Calculated properties

Formula & Symmetry & System & Functional & Remark & Effective mass of electrons [m_0] \\
\hline
KNa2VO4 & I-42m & - & r²SCAN & doubtful: the result may have an error that comes from the set-up or the analysis & 2.44 \\
LiAlSe2 (lithium aluminum selenide) & I-42d & -1.6% uniaxial strain parallel to [100] & TASK & - & 0.40 \\
LiNbO2 & P63/mmc & -3.6% uniaxial strain along [11-20] & PBEsol & - & 1.28 \\
CuBGeS4 & I-4 & - & HSE06 & - & 0.39 \\